First-principles data

formula	space group	theory	result
MnPd3Zr4	P4/mmm, no. 123	r2SCAN meta-GGA	electrons per atom (filled shells, Zr 4d) 3.0; band centre from the Fermi level (filled shells, Zr 4d) -2.23 eV; electrons per atom (filled shells, Mn 3d) 5.6; band centre from the Fermi level (filled shells, Mn 3d) -2.59 eV; electrons per atom (filled shells, Pd 4d) 9.2; band centre from the Fermi level (filled shells, Pd 4d) -3.82 eV
CuMn2S4	Fd-3m	r2SCAN meta-GGA	electrons per atom (filled shells, Cu 3d) 9.6; band centre from the Fermi level (filled shells, Cu 3d) -2.65 eV; electrons per atom (filled shells, Mn 3d) 5.2; band centre from the Fermi level (filled shells, Mn 3d) -3.82 eV; electrons per atom (filled shells, S 3p) 4.8; band centre from the Fermi level (filled shells, S 3p) -3.93 eV
O4RhTa	P2/c, no. 13	r²SCAN shifted to the HSE06 gap	refractive index at 589 nm (along b) 2.62; refractive index at 589 nm (at 20° from a) 2.65; refractive index at 589 nm (at 21° from c) 2.70
CrNbV	Imma, no. 74	r2SCAN meta-GGA	mean Bader basin volume (Nb) 15.9 Å³; mean Bader basin volume (V) 12.6 Å³; mean Bader basin volume (Cr) 14.8 Å³
C16H13Cl2FN2OS	P-1, no. 2	r²SCAN+rVV10	mean Bader charge (F) -0.69 e
In3La2Ru	P63/mmc, no. 194	r2SCAN meta-GGA	absorption of a small sphere in water (400 to 700 nm) 13 μm²/μm³; absorption of a small sphere in water (700 to 1350 nm) 4.5 μm²/μm³
HfPt12Sn3	P4/mmm, no. 123	r2SCAN meta-GGA	reflectance (450 nm) 57 %; reflectance (550 nm) 62 %; reflectance (633 nm) 59 %; reflectance (650 nm) 58 %
barium titanium trisulfide	Cmc21, no. 36	r²SCAN+SOC	valence spin splitting 0.00 meV; conduction spin splitting 0.00 meV; conduction spin splitting coefficient α 0.07 eV Å